Task: estimate the HSE06 result for P on Si's site with added H near the interface of nitrided SiO2 on the polar faces of 4H-SiC (0.7 Å into the 4H-SiC from interface 1, the Si face, (0001), of 4H-SiC against nitrided SiO2) (remark: one site in one model; not checked against measurements).
Answer: passivation energy E_pass vs. H2 molecules at E_F = E_v + E_g/2 of 4H-SiC (exothermic if negative) -0.45 eV

Q: What does HSE06 give for a •N≡Ga3 dangling bond with an added H, near the interface of HfO2 on GaN(0001) (1.3 Å into the GaN from interface 2, the N face, (000-1), of GaN against HfO2) (remark: one site in one model; a lower structure may be missing; not checked against measurements)?
A: The reaction energy ΔE of passivation by atom exchange with H2 molecules, for a Fermi level in the middle of the GaN band gap (ΔE < 0 if exothermic) is -1.87 eV.

Q: What does HISS give for P occupying a lattice site of Si with additional H near the interface between a film of SiO2 and its Si(001) substrate (7.8 Å into the Si from interface 1) (remark: one site in one model; the passivant doesn't stay bonded at the defect; not checked against measurements)?
A: The energy change on passivation, with atoms exchanged with H2 molecules and the Fermi level at the centre of the silicon band gap (negative if energy is released) is 1.36 eV.